{"compound": "Si(100)-(2×1), with one Cl on each dimer atom", "system": "etch step (*Si)2(*SiCl)GeCl + HCl(g) → (*Si)2GeCl2 + *SiHCl (HCl breaking the Ge-Si dimer bond; Ge in place of the reacting Si atom), 1.18 nm² cell", "method": "transition-state theory on RPBE//r2SCAN+rVV10", "remark": "r2SCAN+rVV10 missed its lab check on barriers; a lower path may exist", "log10 r (r in s⁻¹ per free site) from the gas phase at 1 Torr, 25 °C": -37.5, "log10 r (r in s⁻¹ per free site) from the gas phase at 1 Torr, 250 °C": -20.1, "log10 r (r in s⁻¹ per free site) from the gas phase at 1 Torr, 600 °C": -10.7}
{"compound": "SiO2(101) surface (α-cristobalite) bearing 4.9 OH/nm² as single silanols", "system": "reaction O-WF5* + NH3 → O-WF4(NH2)* + HF (co-reactant's ligand exchange; following O-H* + WF6 → O-WF5* + HF; the grafted W is bonded to one O of the surface), 1.63 nm² slab cell", "method": "transition-state theory on rev-vdW-DF2//r2SCAN+rVV10", "remark": "r2SCAN+rVV10 missed its lab check on barriers; a higher saddle may lie on the way; a lower path may exist; the products lie above the transition state", "log10 r (r in s⁻¹ per free site), from the gas phase at 1 Torr and 100 °C": -4.0, "log10 r (r in s⁻¹ per free site), from the gas phase at 1 Torr and 200 °C": -2.9, "log10 r (r in s⁻¹ per free site), from the gas phase at 1 Torr and 300 °C": -2.3, "log10 r (r in s⁻¹ per free site), from the gas phase at 1 Torr and 400 °C": -1.8, "log10 k (s⁻¹) for barrier crossing from the adsorbed state, 100 °C": 0.4, "log10 k (s⁻¹) for barrier crossing from the adsorbed state, 200 °C": 3.0}